Calculated properties

We ran r2SCAN+rVV10 on Sr2BaCl6 (Immm) and found that its mass density is 3.30 g/cm³, its E_hull (compound itself excluded from the hull) is 20 meV atom⁻¹ and its cohesive energy is 4.50 eV atom⁻¹.
When Ti2N (P-3m1) is calculated with r2SCAN, the mass density is 4.93 g/cm³, the cohesive energy is 6.15 eV atom⁻¹ and the electronic DOS g(EF) is 0.75 per eV per atom. Measurements on Ti2N (P42/mnm) find a density of 4.91 g/cm³ (X-ray density).
When Fe2O3 (I2_12_12_1) is calculated with r2SCAN+U, the mass density is 4.83 g/cm³ and the E_hull (compound itself excluded from the hull) is 43 meV atom⁻¹. Measurements on Fe2O3 (α, R-3c) find a density of 5.24 g/cm³ (mineral).
When gamma-P3N5 (Imm2) is calculated with PBE, the mass density is 3.49 g/cm³, the E_hull (compound itself excluded from the hull) is 93 meV atom⁻¹ and the cohesive energy is 4.77 eV atom⁻¹. Experimentally, P3N5 (Imm2) has a density of 3.65 g/cm³ (γ).
When Cr5O8 (R-3m) is calculated with r2SCAN, the mass density is 4.79 g/cm³, the E_hull (compound itself excluded from the hull) is 157 meV atom⁻¹, the cohesive energy is 5.31 eV atom⁻¹ and the electronic DOS g(EF) is 0.12 per eV per atom.
We ran r2SCAN+U on MnNaCl4 (R-3) and found that its mass density is 2.39 g/cm³.
When CoNiLi2O4 (P-1) is calculated with r2SCAN+U, the mass density is 4.97 g/cm³ and the E_hull (compound itself excluded from the hull) is 7 meV atom⁻¹.
We ran r2SCAN on K2CuP (Cmcm) and found that its mass density is 2.76 g/cm³, its E_hull (compound itself excluded from the hull) is -28 meV atom⁻¹ and its cohesive energy is 2.68 eV atom⁻¹.
We ran r2SCAN on MgP2H4 (I-4m2) and found that its mass density is 1.06 g/cm³, its E_hull (compound itself excluded from the hull) is 20 meV atom⁻¹ and its cohesive energy is 2.76 eV atom⁻¹.
When Hf3GeN (Cmcm) is calculated with r2SCAN, the mass density is 12.85 g/cm³, the E_hull (compound itself excluded from the hull) is -20 meV atom⁻¹, the cohesive energy is 6.83 eV atom⁻¹ and the electronic DOS g(EF) is 0.40 per eV per atom.
We ran r2SCAN+rVV10 on La2SrSe4 (I-42d) and found that its mass density is 5.97 g/cm³, its E_hull (compound itself excluded from the hull) is -17 meV atom⁻¹ and its cohesive energy is 5.41 eV atom⁻¹.
We ran r2SCAN+U on V3MnO6 (P1) and found that its mass density is 4.91 g/cm³ and its E_hull (compound itself excluded from the hull) is 34 meV atom⁻¹.
We ran r2SCAN on BiTlF4 (P2_1) and found that its mass density is 8.35 g/cm³, its E_hull (compound itself excluded from the hull) is 11 meV atom⁻¹ and its cohesive energy is 3.70 eV atom⁻¹.
When NbAs (I4_1md) is calculated with PBE, the mass density is 7.86 g/cm³, the E_hull (compound itself excluded from the hull) is -86 meV atom⁻¹, the cohesive energy is 5.67 eV atom⁻¹ and the electronic DOS g(EF) is 0.07 per eV per atom. In experiments on it, the density is 7.93 g/cm³ (tetragonal).
We ran r2SCAN on Ru2LaCsO7 (P4/mmm) and found that its mass density is 6.00 g/cm³ and its cohesive energy is 5.23 eV atom⁻¹.
When AlKCs2As2 (Ibam) is calculated with r2SCAN+rVV10, the mass density is 3.97 g/cm³, the E_hull (compound itself excluded from the hull) is -21 meV atom⁻¹ and the cohesive energy is 2.76 eV atom⁻¹.
When Sr2AsF (P4/nmm) is calculated with r2SCAN, the mass density is 4.48 g/cm³, the E_hull (compound itself excluded from the hull) is 63 meV atom⁻¹ and the cohesive energy is 4.20 eV atom⁻¹.
When Hg3S2Cl2 (C2/m) is calculated with r2SCAN, the mass density is 6.40 g/cm³, the E_hull (compound itself excluded from the hull) is 19 meV atom⁻¹ and the cohesive energy is 1.94 eV atom⁻¹. In the lab, Hg3S2Cl2 (I213) shows a density of 6.8 g/cm³ (single crystal).
When Ag2Li10O7 (I-4m2) is calculated with r2SCAN, the mass density is 3.70 g/cm³, the E_hull (compound itself excluded from the hull) is 61 meV atom⁻¹, the cohesive energy is 3.76 eV atom⁻¹ and the electronic DOS g(EF) is 0.09 per eV per atom.
When BaLu2ZnO5 (Imm2) is calculated with r2SCAN, the mass density is 8.68 g/cm³, the E_hull (compound itself excluded from the hull) is 39 meV atom⁻¹ and the cohesive energy is 6.04 eV atom⁻¹.
When InBr (Fm-3m) is calculated with r2SCAN, the mass density is 4.44 g/cm³, the E_hull (compound itself excluded from the hull) is 55 meV atom⁻¹ and the cohesive energy is 2.58 eV atom⁻¹. Experimentally, InBr (orthorhombic, Cmcm) has a density of 4.96 g/cm³.
When FeCuS2 (Cm) is calculated with r2SCAN, the mass density is 4.22 g/cm³, the E_hull (compound itself excluded from the hull) is 25 meV atom⁻¹ and the cohesive energy is 4.13 eV atom⁻¹. Experimentally, FeCuS2 (chalcopyrite, I-42d) has a density of 4.088 g/cm³.
When Y4Mn5Al3 (C2/m) is calculated with r2SCAN+rVV10, the mass density is 4.93 g/cm³, the E_hull (compound itself excluded from the hull) is 5 meV atom⁻¹, the cohesive energy is 4.13 eV atom⁻¹ and the electronic DOS g(EF) is 0.77 per eV per atom.
We ran r2SCAN on CuRbS (P4_2/m) and found that its mass density is 3.95 g/cm³, its E_hull (compound itself excluded from the hull) is 124 meV atom⁻¹, its cohesive energy is 3.29 eV atom⁻¹ and its electronic DOS g(EF) is 0.25 per eV per atom.